Calculated properties

Nb2CN (Pm), P substituting for C (site 1 of 3), 1 in 6 | LAK (remark: doubtful: it includes the strain energy of another functional's geometry) | energy of substitution 1.36 eV
GaPO4 (gallium(III) phosphate) (I-4, tetragonal), vanadium substitutional on P, 1/5 substitution | DFT-PBE | energy of substitution -0.05 eV
ordered PtGe0.25Si0.75 (Pm, monoclinic), Sb substitutional on Si (SbSi) (site 2 of 3), 1/12 substitution | DFT-PBE (remark: doubtful: it includes the strain energy of another functional's geometry) | energy of substitution 1.42 eV
HfPtSi (Pnma), Co substituting for Pt, 1 in 8 | DFT-PBE | energy of substitution 0.79 eV
NaHF2 (sodium acid fluoride) (R-3m, rhombohedral), Li substitutional on Na (LiNa), 1/8 substitution | DFT-PBEsol | energy of substitution -0.15 eV
SnZnTe2 (R3m), Cu substituting for Zn, 1 in 7 | MACE-MPA-0+D3(BJ) (machine-learned potential) | energy of substitution 0.77 eV
GeSc2Te4 (I-4m2, tetragonal), Ga substitutional on Ge (GaGe), 1/5 substitution | DFT-PBEsol | energy of substitution -0.09 eV
Ti3Ta3Al2C4 (P3m1, trigonal), Nb substitutional on Ti (NbTi) (site 3 of 3), 1/12 substitution | DFT (r2SCAN) | energy of substitution 0.53 eV
Pb7S5Te2 (P-1), Sb substituting for Pb (next to 5 S and 1 Te), 1 in 14 | DFT-PBEsol | energy of substitution 1.13 eV
Co3Ni2Si10 (P-1), Fe substituting for Ni, 1 in 4 | DFT (LDA) | energy of substitution 0.23 eV
kyanite (Al2SiO5), Ge substitutional on Al (GeAl) (site 3 of 4), 1/8 substitution | PBEsol+D3 (remark: doubtful: it includes the strain energy of another functional's geometry) | energy of substitution 6.16 eV
In4PN3 (P-43m, cubic), Ge substitutional on P (GeP), 1/4 substitution | DFT (r2SCAN) | energy of substitution 2.47 eV
tetragonal lead(II) titanate, Bi substitutional on Ti (BiTi), 1/6 substitution | DFT-PBE | energy of substitution 7.28 eV
ordered Ba0.5Sr0.5 (Pm-3m, cubic), Eu substitutional on Ba (EuBa), 1/16 substitution | DFT-PBE | energy of substitution 0.12 eV
cinnabar (HgS) (P3221), As substituting for S, 1 in 12 | SCAN (remark: doubtful: it includes the strain energy of another functional's geometry) | energy of substitution 1.24 eV
ordered GaAs0.5Sb0.5 (R3m, rhombohedral), Te substitutional on Sb (TeSb) (site 2 of 2), 1/8 substitution | r²SCAN+SOC (remark: doubtful: it includes the strain energy of another functional's geometry) | energy of substitution 0.40 eV
Zn6SSe5 (P3m1), P substituting for S, 1 in 4 | DFT (r2SCAN) | energy of substitution 2.44 eV
hexagonal zinc monosulfide, Br substitutional on S (BrS), 1/18 substitution | SevenNet-l3i5 (machine-learned potential) | energy of substitution 0.34 eV
MgZnW2O8 (P2, monoclinic), Mo substitutional on W (MoW) (site 2 of 2), 1/4 substitution | DFT-PBEsol (remark: doubtful) | energy of substitution 0.72 eV
rock-salt tantalum(IV) carbide, Cl substitutional on C (ClC), 1/16 substitution | WC (remark: doubtful: it includes the strain energy of another functional's geometry) | energy of substitution 2.79 eV
ordered MoS1.25Se0.75 (P3m1, trigonal), Bi substitutional on S (BiS) (site 5 of 5), 1/15 substitution | revPBE (remark: doubtful: it includes the strain energy of another functional's geometry) | energy of substitution 2.15 eV
ordered Mg0.5Zn0.5O (Pmn21, orthorhombic), Fe substitutional on Zn (FeZn), +1% biaxial strain in the (001) plane ({100} in the parent tetragonal cell), 1/8 doping | DFT-PBEsol | energy of substitution 1.49 eV
Mg2CdPAs (P3m1, trigonal), Al substitutional on Cd (AlCd), 1/6 substitution | RPBE (remark: doubtful: it includes the strain energy of another functional's geometry) | energy of substitution -0.14 eV
Zn3S2Se (Cm, monoclinic), P substitutional on Se (PSe) (site 2 of 2), 1/6 substitution | DFT (r2SCAN) (remark: doubtful: it includes the strain energy of another functional's geometry) | energy of substitution 2.14 eV